Calculations on the second intermediate in the aqueous cleavage of the Si-O bond of Si(CH2OH)(OH)2-OSiH3 (a cluster model of a low-k film or a silane's monolayer) by HF (3 further explicit waters, etchant at 1 mol/L, associative path; at this point: adduct) with B3LYP-D4/C-PCM yield an interatomic distance r(Si-O) for the bond to the departing group of 1.939 Å, a Si–F bond distance (new bond) of 1.715 Å and an angle subtended at the central atom by the added group and the leaving group of 177 °. With B3LYP-D4/C-PCM, we obtain for the second intermediate in the aqueous cleavage of the Si-O bond of Si(OH)3-OC(O)CH3 (a cluster model of deposited SiO2) by HF (3 further explicit waters, etchant at 1 mol/L, associative path; at this point: adduct) an interatomic distance r(Si-O) for the bond to the departing group of 1.868 Å, a Si–F bond distance (new bond) of 1.669 Å and an angle subtended at the central atom by the added group and the leaving group of 178 °. With B3LYP-D4/C-PCM, we obtain for the first intermediate in the aqueous cleavage of the Si-O bond of SiF3-OSi(OH)3 (a cluster model of SiO2) by acid hydrolysis with H3O⁺ (6 further explicit waters, etchant at 1 mol/L, associative path; at this point: adduct) an interatomic distance r(Si-O) for the bond to the departing group of 1.646 Å. Calculations on the second transition state in the aqueous cleavage of the Si-O bond of Si(CH3)2(OH)-OSiH3 (a cluster model of a low-k organosilicate) by HO2⁻ (keeping its O-O bond) (3 further explicit waters, etchant at 1 mol/L, associative path; at this point: Si-O breaks) with B3LYP-D4/C-PCM yield an interatomic distance r(Si-O) for the bond to the departing group of 2.339 Å and a magnitude of the imaginary frequency ν‡ of 124 cm-1.